PBE+D3(BJ) predicts that antimony telluride [R-3m] has a cell parameter a of 4.278 Å and a c lattice constant of 29.74 Å. When it is measured, a = 4.25 Å (hexagonal cell). PBE+D3(BJ) gives a P_S center in ordered PtS0.5Se1.5 [P3m1] (1 of 4 replaced) a substitution energy E_sub of 0.26 eV. PET-MAD-S 1.6 (machine-learned potential) gives W4Re [C2/m] an average volume per atom of 15.7 Å³/atom. r2SCAN meta-GGA gives an Y_Ba center in ordered Ba0.5Sr0.5Hf0.5Ti0.5O3 [F-43m] (1 of 4 replaced) a cell parameter a of 8.062 Å, an average bond length at the dopant site (12 nearest neighbors) of 2.733 Å and a relative change in volume per atom of -1.232 %. DFT (PBE) gives the (110) face of LiPS3 [C2/m] (d_slab = 22.5 Å) a nearest-neighbor distance averaged over all atoms of 2.137 Å, a film thickness (nucleus to nucleus) of 20.90 Å and a shortest interatomic contact of 1.968 Å. PET-MAD-S 1.6 (machine-learned potential) predicts that ordered Ba2Hg0.5Cd0.5Sn [R-3m] has an arithmetic mean of the Voigt and Reuss shear moduli of 17.18 GPa, an isotropic Young's modulus in the Voigt–Reuss–Hill (VRH) scheme of 42.98 GPa, an elastic stiffness c11 of 53.37 GPa, an elastic stiffness c12 of 17.44 GPa, an elastic stiffness c13 of 14.78 GPa and an elastic stiffness c33 of 57.73 GPa. DFT (PBEsol) predicts that ordered KNaSi0.5Ge0.5As2 [C2] (remark: doubtful: it includes the strain energy of another functional's geometry) has a KNaGeAs2–KNaSiAs2 mixing energy (Ima2 endmembers as reference) of 0.829 meV atom⁻¹. DFT (PBE) gives the (010) face of BiAgS [Pnma] (d_slab = 6.6 Å) a CBM depth below vacuum of 4.30 eV. DFT (PBE) gives ordered Ba0.5Sr0.5TiO3 [P4mm] a cell parameter a of 5.603 Å, a c lattice constant of 4.072 Å, a density of 5.412 g/cm3, a nearest-neighbor distance averaged over all atoms of 2.078 Å and a mean interatomic distance between titanium and its 6 nearest neighbouring atoms of 2.004 Å. WC predicts that a Sb_Al⁰ center in Al2InAsSb2 [I-4m2] (30-atom cell, chemical potentials of the pure elements) (remark: doubtful: it includes the strain energy of another functional's geometry) has a ΔEf of 1.75 eV. DFT (PBEsol) predicts that the (010) face of YCeNa2Se4 [C2/m] (d_slab = 4.2 Å) has a nearest-neighbor distance averaged over all atoms of 2.751 Å, a film thickness (nucleus to nucleus) of 2.755 Å and a shortest interatomic contact of 2.674 Å. rev-vdW-DF2 predicts that a neutral Se-on-Mo antisite in WMoSe4 [Pmmn] (24-atom cell) (remark: doubtful: the moment doesn't fit the electron count, so bands are partly filled on this k-mesh) has a total magnetization of the cell of 0.621 Bohr magnetons and a largest on-site spin moment of 0.202 Bohr magnetons.